Q: What does OFR2 give for Mg3BN3 (magnesium boron nitride) in P4/mmm (shear strain of +3.6% between the [110] and [001] directions)?
A: The energy relative to the unstrained cell is 0.988 meV/atom and the shear stress is 0.938 GPa.

Q: What does SevenNet-0 (machine-learned potential) give for Bi2S3 in R-3c (+0.8% uniaxial strain along [0001])?
A: The energy relative to the unstrained cell is 0.128 meV/atom and the uniaxial stress, positive in tension is 0.186 GPa.

Task: estimate the r2SCAN result for VCoSi in F-43m (under biaxial strain of +0.8% in the (001) plane).
Answer: energy relative to the unstrained cell 1.944 meV/atom and mean in-plane stress, positive in tension 3.026 GPa

Q: What does PET-OMat-S (machine-learned potential) give for ordered Sn0.2Ge0.8 in Imma (under biaxial strain of -1.2% in the (100) plane)?
A: The energy relative to the unstrained cell is 2.890 meV/atom and the mean in-plane stress, positive in tension is -1.423 GPa.

Q: What does TM give for zinc blende indium phosphide in F-43m (under biaxial strain of -0.75% in the (110) plane)?
A: The energy relative to the unstrained cell is 1.263 meV/atom and the mean in-plane stress, positive in tension is -1.034 GPa.

Task: estimate the PBEsol result for wolframite-type magnesium tungstate (under biaxial strain of -2% in the (001) plane).
Answer: energy relative to the unstrained cell 7.345 meV/atom and mean in-plane stress, positive in tension -5.575 GPa

Q: What does PBEsol give for Al2B4N3P3 in C222 (+3% uniaxial strain along [100])?
A: The energy relative to the unstrained cell is 9.718 meV/atom and the uniaxial stress, positive in tension is 10.50 GPa.

Task: estimate the MS-PBEl result for MgZrN2 in I41/amd (-1% biaxial strain in the (001) plane).
Answer: energy relative to the unstrained cell 3.361 meV/atom and mean in-plane stress, positive in tension -4.399 GPa

Q: What does r2SCAN give for Mg2CdO3 in P-3m1 (under biaxial strain of +1.6% in the (10-10) plane)?
A: The energy relative to the unstrained cell is 5.123 meV/atom and the mean in-plane stress, positive in tension is 5.009 GPa.

Q: What does PBEsol give for MgCdSnS3 in P3m1 (under biaxial strain of -0.5% in the (11-20) plane)?
A: The energy relative to the unstrained cell is 0.396 meV/atom and the mean in-plane stress, positive in tension is -0.625 GPa.

Task: estimate the PET-OMat-S+D3(BJ) (machine-learned potential) result for ZrSHCl in R3m (+2.4% [1-100] uniaxial strain).
Answer: energy relative to the unstrained cell 4.432 meV/atom and uniaxial stress, positive in tension 3.544 GPa

Q: What does r2SCAN give for NaAgLiSb in P63mc (+1% biaxial strain in the (0001) plane)?
A: The energy relative to the unstrained cell is 1.193 meV/atom and the mean in-plane stress, positive in tension is 0.851 GPa.